Calculated properties

DFT (r2SCAN) predicts that an O atom (neighbours Ga at 1.88 Å (which has 5 O), In at 2.14 Å (6 O), In at 2.33 Å (6 O), In at 2.44 Å (4 O); 3.51 Å from the defect) at an O vacancy with one H 2.4 Å away (charge 0; as H on metal; the missing O was bonded to 1 In and 2 Ga; the metals nearest to the vacant site are In at 1.8 Å, In at 2.4 Å, Ga at 2.6 Å, Zn at 3.0 Å and Ga at 3.5 Å) in amorphous In-Ga-Zn-O (In:Ga:Zn = 2:1:1) (remark: not checked against measurements; a learned potential made the glass; this form is never the stable one in HSE06) has an isotropic ¹⁷O hyperfine coupling of -34.3 MHz, a principal ¹⁷O hyperfine value (smallest in size) of -27.9 MHz, a principal ¹⁷O hyperfine value (middle in size) of -28.0 MHz and a principal ¹⁷O hyperfine value (largest in size) of -47.0 MHz.

HSE06 on r2SCAN geometries predicts that an O atom (neighbours Ga at 1.99 Å (which has 4 O), Zn at 2.09 Å (4 O), In at 2.17 Å (5 O), Ga at 2.24 Å (6 O), In at 2.58 Å (5 O); 2.97 Å from the defect) at an O vacancy holding one H (charge 0; as H on metal; the missing O was bonded to 1 In, 1 Ga and 1 Zn; nearest metals In at 1.9 Å, Ga at 1.9 Å, Zn at 2.3 Å, Ga at 3.5 Å and Ga at 3.7 Å) in amorphous In-Ga-Zn-O (In:Ga:Zn = 1:4:1) (remark: not checked against measurements; a learned potential made the glass; it may ionize in a larger cell; this form is never the stable one in HSE06) has an isotropic ¹⁷O hyperfine coupling of -150 MHz, a principal ¹⁷O hyperfine value (smallest in size) of -137 MHz, a principal ¹⁷O hyperfine value (middle in size) of -139 MHz and a principal ¹⁷O hyperfine value (largest in size) of -174 MHz.

DFT (r2SCAN) predicts that an O atom (neighbours Zn at 1.91 Å (which has 4 O), Zn at 1.96 Å (4 O), In at 2.07 Å (4 O); 4.51 Å from the defect) at an O vacancy holding one H (charge 0; as H on metal; the missing O was bonded to 2 In and 2 Zn; nearest metals In at 2.0 Å, Zn at 2.1 Å, Zn at 2.3 Å, In at 2.6 Å and Zn at 2.7 Å) in amorphous In-Zn oxide (In:Zn = 1:3) (remark: not checked against measurements; a learned potential made the glass; it may ionize in a larger cell; this form is never the stable one in HSE06) has an isotropic ¹⁷O hyperfine coupling of -50.3 MHz, a principal ¹⁷O hyperfine value (smallest in size) of -39.1 MHz, a principal ¹⁷O hyperfine value (middle in size) of -39.4 MHz and a principal ¹⁷O hyperfine value (largest in size) of -72.5 MHz.

DFT (r2SCAN) gives an O atom (neighbours Ga at 1.85 Å (which has 4 O), Zn at 1.94 Å (4 O), Zn at 1.98 Å (4 O), Zn at 2.27 Å (3 O); 4.71 Å from the defect) at an O vacancy holding one H (charge 0; as H on metal; the missing O was bonded to 1 Ga and 3 Zn; nearest metals Zn at 1.9 Å, Zn at 2.1 Å, Ga at 2.1 Å, Zn at 3.0 Å and Ga at 3.3 Å) in amorphous gallium-zinc oxide (1:1 Ga:Zn) (remark: not checked against measurements; a learned potential made the glass; the structure isn't a minimum in HSE06; it may ionize in a larger cell; this form is never the stable one in HSE06) an isotropic ¹⁷O hyperfine coupling of -112 MHz, a principal ¹⁷O hyperfine value (smallest in size) of -106 MHz, a principal ¹⁷O hyperfine value (middle in size) of -106 MHz and a principal ¹⁷O hyperfine value (largest in size) of -126 MHz.